Calculated properties

| formula | symmetry | case | functional | remark | result |
|---|---|---|---|---|---|
| ZrHfSSe3 | No. 8 | - | rev-vdW-DF2 | - | energy of formation -1.46 eV per atom |
| VTa2O6 | No. 136 | Sb_V, 1 in 4 | r²SCAN | not the ground state; doubtful: the moment doesn't fit the electron count, so bands are partly filled on this k-mesh | net spin moment of the cell 9.036 μB; largest spin moment on one atom 2.253 μB |
| AgPd3Ca2 | No. 166 | neutral Ag_Pd, 24-atom cell | HSE06 | - | density of states within about 0.4 eV of the Fermi level 0.296 states/eV per atom |
| MgBi2O4 | C2/m | (010) surface, 5.0 Å film | HSE06 | - | electron affinity 3.09 eV |
| Sc2GeTe4 (001) | No. 2 | 12.8 Å film | HSE06 | - | electron affinity 4.49 eV |
| SnCd2GeP2As2 | No. 5 | - | r²SCAN | - | density 5.146 g/cm³; mean distance to the nearest neighbour 2.454 Å; lattice constant a 8.391 Å; lattice constant b 11.47 Å; lattice constant c 5.911 Å; β of the conventional cell 134.6 ° |
| CuSiAsS | R3m | (11-20) surface, 7.5 Å film | r²SCAN+SOC | - | electron affinity 4.70 eV |
| lanthanum lutetium oxide | No. 148 | - | PBEsol | - | energy of formation -3.52 eV per atom |
| rock-salt gadolinium monophosphide (110) | - | 10.0 Å film | HSE06 | - | net moment 3.51 μB per atom |
| VSc3O7 | No. 20 | Zr_V, 1 in 4 | r²SCAN+rVV10 | - | substitution energy -0.14 eV |
| Sn2V (0001) | No. 181 | 12.1 Å film | LDA | doubtful | work function 4.41 eV |
| Mn2Hg5 | - | (100) film, about 10 Å thick, with Cd for the outermost Hg | PBEsol | - | net moment 1.11 μB per atom |
| Cs2GeI4 | No. 139 | neutral Ge_I (next to 2 Ge), 35-atom cell | r²SCAN | - | computed widest gap near the Fermi level 0.548 eV; computed gap between filled and empty levels 0.548 eV |
| LaCuOTe | P4/nmm | neutral Te vacancy, 32-atom cell | r²SCAN | - | mean outward shift of the defect site's first shell of neighbours -0.438 Å; largest shift of a host atom 0.439 Å |
| SbNS | No. 14 | - | CAM-B3LYP | - | computed band gap 4.31 eV |
| Pt5SrSb | No. 2 | - | LDA | - | density of states within about 0.4 eV of the Fermi level 0.644 states/eV per atom |
| WCaSr2N4 | No. 31 | Nb_W, 1 in 4 | HSE06 | - | substitution energy 1.09 eV |
| AlPt2Co3 | - | slab cut parallel to the (110) plane, about 8 Å thick ({110} on the underlying tetragonal axes) | r²SCAN | - | work function 4.72 eV |
| Mn5Si3-type Zr5Si3 | - | Bi_Zr (8-fold site), 5% Bi | HISS | - | density of states within about 0.4 eV of the Fermi level 0.381 states/eV per atom |
| HgZn2Se2Te | P3m1 | Al substituting for Zn (next to 4 Se), 1 in 8 | r²SCAN | - | lattice constant a 4.255 Å; lattice constant c 10.44 Å; mean distance from the doped site to its 4 nearest neighbours 2.476 Å; change in volume per atom 1.852 % |
| RaAs2O6 | P-31m | - | r²SCAN+D3(BJ)-ATM | - | energy of formation -1.91 eV per atom |
| MgZn6Se7 | R3m | neutral Zn vacancy (site 3 of 6), 42-atom cell | r²SCAN+rVV10 | - | computed widest gap near the Fermi level 1.704 eV; computed gap between filled and empty levels 0.000 eV |
| PtCoW2 (100) | No. 139 | 9.4 Å film | r²SCAN | - | mean distance to the nearest neighbour 2.606 Å; distance between the film's outermost nuclei 7.458 Å; shortest distance between two atoms 2.568 Å |
| Sn2Si6C7Ge | Cm | B substituting for C (site 2 of 7), 1 in 14 | r²SCAN+SOC | - | density of states within about 0.4 eV of the Fermi level 0.026 states/eV per atom |